migration of the aluminum self-interstitial along the Σ3 (112) symmetric grain boundary ([1-10] tilt axis) in CsCl-type NiAl | r2SCAN meta-GGA (remark: not checked against measurements; the defect's lowest form includes an antisite, and might come apart) | segregation energy from the same defect in bulk NiAl (negative if bound) -1.38 eV